Simulation summary

[r2SCAN meta-GGA] tetragonal Sr₂CaMg (P4mm), (001)-oriented surface, Sr-terminated, with Ca beneath: work function = 2.63 eV
[HSE06 hybrid DFT] bixbyite In2O3 (Ia-3), Si on In's site next to Ti on In's site (remark: shallow levels aren't counted): highest stable charge = 3 e, lowest stable charge = 2 e
[r2SCAN meta-GGA] tetragonal BaAl₂Si₂ (I4/mmm), (001)-oriented surface, terminated by a half-occupied layer of Ba, with Si beneath: surface energy = 0.57 J/m²
[r2SCAN meta-GGA] BaGd2O4 (Fd-3m), (110) surface, ending in half a plane of Gd over O, from the bulk band edges: ionization energy = 3.31 eV
[r2SCAN meta-GGA] double perovskite La₂ZnIrO₆, (113̄)-oriented surface, O-terminated, with 3 O beneath: outer atoms move out from slab middle (O) = -0.34 Å
[r2SCAN meta-GGA] natrolite (Na₂Al₂Si₃O₁₀·2H₂O), (100)-oriented surface, terminated by a half-occupied layer of O, with SiOH, a half-occupied layer of O and O beneath: outer atoms move out from slab middle (O) = -0.42 Å
[r2SCAN meta-GGA] Ag2Cu2O3 (I41/amd), neutral O vacancy, site 8e at 0 0.25 0.14, O-rich: formation energy = 1.91 eV
[HSE06 hybrid DFT] rhombohedral Ti₂Ru₃As₂ (R3m), (101̄1)-oriented surface, terminated by a half-occupied layer of As, with Ti beneath, from the bulk band edges: ionization energy = 3.75 eV
[r2SCAN+rVV10] Cd₀.₉₃₈Fe₀.₀₆₂Se (P6₃mc), chemically disordered alloy: mean nearest neighbour distances (Cd–Se) = 2.64 Å, mean nearest neighbour distances (Fe–Se) = 2.47 Å
[r2SCAN with HSE06 band edges] Li4SeO5 (C2/c), F on O's site, site 8f at 0.18 0.33 0.66, in the growth that favours it most: formation energy with Fermi level at valence band top (charge +1) = -1.44 eV, formation energy with Fermi level at valence band top (charge 0) = 1.53 eV, formation energy with Fermi level at valence band top (charge -1) = 5.08 eV
[HSE06 hybrid DFT] orthorhombic ScVPt₂Sn₂ (Pmn2₁), (011)-oriented surface, terminated by Pt₀.₅Sn (out of ScPtSn), with VPtSn beneath, from the bulk band edges: electron affinity = 4.15 eV
[PBE0] tetragonal HfSiO₄ (I4₁/amd), nearest-neighbor B_Si–Si_Hf pair (remark: the host may rearrange around B_Si–Si_Hf(+2)): binding energy (positive if they attract) (B_Si(+1) + Si_Hf(+1) → B_Si–Si_Hf(+2)) = 1.21 eV
[r2SCAN with HSE06 band edges] monoclinic Zn₂Sn₂AsP₃ (C2), v_Zn center: transition level above valence band (+2/+1) = 0.39 eV, transition level below conduction band (+2/+1) = 1.01 eV
[HSE06 hybrid DFT] fluorite CaF₂, nearest-neighbor Y_Ca–v_Ca pair: net spin moment (charge 0) = 1 μB, net spin moment (charge -1) = 0 μB
[r2SCAN meta-GGA] monoclinic LiN₃ (C2/m), (111̄)-oriented surface, N-terminated, with LiN beneath: outer atoms move out from slab middle (N) = -0.12 Å
[r2SCAN with HSE06 band edges] Sr3W2O9 (C2/c), C on O's site, site 8f at 0.24 0.43 0.26, in the growth that favours it most: formation energy with Fermi level at valence band top (charge +4) = -6.77 eV, formation energy with Fermi level at valence band top (charge +3) = -3.62 eV, formation energy with Fermi level at valence band top (charge +2) = -1.64 eV, formation energy with Fermi level at valence band top (charge +1) = 1.09 eV, formation energy with Fermi level at valence band top (charge -1) = 7.17 eV, formation energy with Fermi level at valence band top (charge -2) = 9.95 eV
[r2SCAN with HSE06 band edges] orthorhombic Ba₂Si (Pnma), v_Si center (remark: further charges may be stable): transition level above valence band (+2/+1) = 0.29 eV, transition level below conduction band (+2/+1) = 0.01 eV, transition level above valence band (+1/0) = 0.30 eV, transition level below conduction band (+1/0) = 0.00 eV
[r2SCAN meta-GGA] α-Al2O3 (R-3c), Ca on Al's site next to N on O's site: metastable transition level above valence band (+1/0) = 0.74 eV
[r2SCAN+rVV10] trigonal BaCa₂P₂ (P3̄m1), (101̄0)-oriented surface, terminated by a half-occupied layer of Ba, with CaP beneath: surface energy = 0.90 J/m²
[r2SCAN+rVV10 with HSE06 band edges] cristobalite-like GeSe2 (I-42d), Se vacancy: unpaired electrons (charge +2) = 0.00, unpaired electrons (charge 0) = 0.00, unpaired electrons (charge -1) = 1, unpaired electrons (charge -2) = 0.00
[r2SCAN with HSE06 band edges] triclinic SrZr(PO₄)₂ (P1̄), Li_Sr center (remark: further charges may be stable): transition level above valence band (0/-1) = 1.66 eV, transition level below conduction band (0/-1) = 4.44 eV
[r2SCAN meta-GGA] orthorhombic TmPdAl (Pnma), (101)-oriented surface, TmPd-terminated, with Tm beneath: work function = 3.26 eV
[r2SCAN with HSE06 band edges] tetragonal HgBeSe₂ (I4̄2d), F_Se center: transition level above valence band (+1/-1) = 1.16 eV, transition level below conduction band (+1/-1) = 0.70 eV
[r2SCAN with HSE06 band edges] monoclinic CuCdGaS₃ (Cm), v_Ga center, in the growth that favours it most (remark: further charges may be stable): formation energy with Fermi level in mid gap = 1.40 eV
[r2SCAN meta-GGA] Ag3F8 (P21/c), (010) surface, ending in F over Ag and F: filled surface states above valence top = 0.12 eV, tensile surface stress averaged over directions = -0.3 N/m
[r2SCAN meta-GGA] hexagonal ScMn₆Ge₆ (P6/mmm), (0001)-oriented surface, terminated by 2 Ge, with Ge beneath and, on the other side, Ge-terminated, with 3 Mn beneath: mean surface energy = 1.57 J/m², mean tensile surface stress averaged over directions = 1.6 N/m
[HSE06 hybrid DFT] TaVO5 (P21/c), (11-2) surface, ending in 2 O over half a plane of O and 2 V, from the bulk band edges: ionization energy = 10.25 eV
[r2SCAN meta-GGA] BaNiIn (C2/m), (100) surface, ending in In over Ba: work function = 2.68 eV
[HSE06 hybrid DFT] Dion–Jacobson CsBiNb₂O₇, (100)-oriented surface, terminated by a half-occupied layer of Cs, with O beneath, from the bulk band edges: ionization energy = 4.81 eV
[r2SCAN meta-GGA] tetragonal Ca₅Ag₃ (I4/mcm), (101)-oriented surface, terminated by a half-occupied layer of Ca, with Ca and Ag beneath: tensile surface stress averaged over directions = 0.6 N/m
[r2SCAN with HSE06 band edges] CuAu-I Ga₀.₅Al₀.₅As, Ga_Al center, in the growth that favours it most: formation energy with Fermi level in mid gap = -0.01 eV
[HSE06 hybrid DFT] diamond-cubic C, Mn interstitial migration, 1+ charge state: migration barrier (in all three dimensions) = 1.98 eV